{"formula": "LuAsP4", "sg": "P21/m", "xc": "r2SCAN+rVV10", "density [g/cc]": 5.16, "E_compound − E_competing phases [meV/atom]": 26, "atomisation energy per atom [eV atom⁻¹]": 4.22}
{"formula": "Bi2Ag4O5(102) surface", "sg": "Pnna", "xc": "r2SCAN", "surface energy [J m⁻²]": 0.42}
{"formula": "ScNi2Ge3", "sg": "I4/mmm", "xc": "r2SCAN", "elastic shear modulus [GPa]": 55, "Young's modulus E [GPa]": 145}
{"formula": "Th3Co2Tl2", "sg": "Cmmm", "xc": "r2SCAN", "formation energy per atom [eV atom⁻¹]": -0.22}
{"formula": "In2NbTi3C2(0001) surface", "sg": "P3m1", "xc": "r2SCAN", "surface energy [J m⁻²]": 1.85}
{"formula": "AlIrY", "sg": "Pnma", "xc": "r2SCAN", "magnetic moment per atom [μB/atom]": 0.00}
{"formula": "O'3-NaNiO2", "sg": "C2/m", "xc": "r2SCAN+DMFT at 600 K", "DMFT fractional weight of one magnetic ion species in the states at the poorer gap edge [%]": 54}
{"formula": "PbTh2N2", "sg": "I4/mmm", "xc": "r2SCAN", "formation energy per atom [eV atom⁻¹]": -1.56}
{"formula": "Mg3PN", "sg": "Pm-3m", "xc": "diffusion Monte Carlo on cohesion (with LDA's fixed nodes, against r2SCAN+rVV10)", "ΔE_coh (DMC − DFT) [eV atom⁻¹]": -0.23}
{"formula": "Ni2Sc2Si3", "sg": "Cmcm", "xc": "r2SCAN", "theoretical bandgap [eV]": 0.00}
{"formula": "SrSbF5", "sg": "Pbcm", "xc": "r2SCAN", "magnetic moment per atom [μB/atom]": 0.00}
{"formula": "half-Heusler MgLiP(211) surface", "xc": "r2SCAN", "surface energy [J m⁻²]": 1.05}